Sc₅GeSe₂S₃ (#12)
functional: SG4
remark: doubtful: it includes the strain energy of another functional's geometry
ΔE_mix vs. C2/m Sc₅GeSe₅ and C2/m Sc₅GeS₅: 12.15 meV atom⁻¹